Simulation summary

cubic SrCl2
functional: GGA-PBEsol
average electron effective mass: 0.38 m_e

Nb2TiN3 [P2/m], fixed Hf2TiN3 cell
functional: GGA-PBE
mean density of states in a window of roughly ±0.4 eV centred on EF: 0.526 states/eV per atom

ordered Mg0.4Zn0.6O [R3m]
functional: LDA
orientationally averaged effective hole mass (harmonic average): 0.766 m_e

ScAg2Cd [Fm-3m]
functional: PET-OMAD-S (machine-learned potential)
lowest zone-center optical phonon frequency (negative if imaginary): 97.61 cm^-1

ZnGaAl [P4mm]
functional: LDA
calculated E_gap: 0.00 eV

MnTe [P63/mmc]
functional: HSE03
net magnetic moment μ: 0.00 μB per atom

Ba3NP [Pm-3m], fixed Sr3NP cell
functional: GGA-PBEsol
shear modulus (VRH average): 29.42 GPa
Young's modulus (Voigt–Reuss–Hill average): 79.56 GPa
elastic tensor component C11: 145.7 GPa
elastic tensor component C12: 61.83 GPa
elastic tensor component C44: 23.13 GPa
Poisson's ratio (Voigt–Reuss–Hill average): 0.352

Si2CGe [Cm]
functional: r²SCAN
E_f: 0.30 eV/atom

ordered In0.5Ga0.5S0.25Se0.75 [P3m1], under uniaxial strain of +0.5% in the [1-100] direction
functional: PBE+D3(BJ)
volume: 26.0 Å3/atom

NbNI [P-6m2]
functional: PW91
mean density of states in a window of roughly ±0.2 eV centred on EF: 0.696 states/eV per atom

4H-Ge
functional: GGA-PBE
shear modulus (VRH average): 42.73 GPa
Young's modulus (Voigt–Reuss–Hill average): 103.7 GPa
relative energy vs. the P43212 polymorph: -133.3 meV atom⁻¹
Poisson's ratio (Voigt–Reuss–Hill average): 0.213
Vickers hardness HV from an empirical formula: 6.451 GPa
isotropic aggregate VP: 4.827 km/s
lab value: Ge (Fd-3m): shear modulus 54.5 GPa (isotropic aggregate from single-crystal elastic constants), Young's modulus 128 GPa, Poisson's ratio 0.26 (296 K), longitudinal speed of sound 5.41 km/s; Ge (diamond, Fd-3m): Knoop hardness 780 kgf/mm² (300 K)

ordered W0.5Mo0.5S0.5Se1.5 [Pmn21], +1% (010) biaxial strain
functional: PBE+D3(BJ)
orientationally averaged effective hole mass (harmonic average): 0.773 m_e
E_strain: 2.606 meV atom⁻¹
half-trace of the in-plane stress tensor (compression negative): 2.332 GPa

Zn2As2O7 [C2/m]
functional: PBE0@PBE
calculated Eg^dir: 4.915 eV

TiSnSSe3, free-standing 2D crystal
functional: HSE
workfunction: 5.98 eV

ordered W0.25Mo0.75Te2 [Pmm2]
functional: rev-vdW-DF2
remark: doubtful
orientationally averaged effective hole mass (harmonic average): 1.533 m_e

Nb3W3C2N4 [Cm], +2.25% (001) biaxial strain
functional: optB88-vdW
mean density of states in a window of roughly ±0.4 eV centred on EF: 0.188 states/eV per atom